DFT results

| Crystal | Space group | System | Functional | Result | measured |
|---|---|---|---|---|---|
| TiPd2O6 | P-31m | - | PBEsol | electron effective mass 0.65 m_e | - |
| Te2Se | P63mc | uniaxially strained by +3% along [0001], zero transverse strain | HSE06+D3 | calculated E_g (direct) 0.999 eV; strain energy E_s 1.423 meV atom⁻¹; σ_uniaxial (tensile > 0) 0.526 GPa | - |
| NaCl | R3m | - | HSE06 | calculated E_g (direct) 6.228 eV | NaCl (cubic, Fm-3m): band gap 8.8 eV |
| Sc4AuAg2In | R-3m | - | BEEF-vdW | volume per atom 21 Å³ per atom | - |
| lead zirconate titanate 50/50 | Pmm2 | (001) in-plane biaxial strain of -0.75% | LDA | calculated band gap 2.2 eV | - |
| C4H12F4O2Se2Sn2 | P-1 | - | rVV10 | volume per atom 12 Å³ per atom | - |
| post-aragonite strontium carbonate | - | - | r2SCAN | calculated E_g (direct) 5.372 eV | - |
| Sc9Al3SO2 | P-3m1 | - | SevenNet-l3i5 (machine-learned potential) | bulk elastic modulus 112 GPa | - |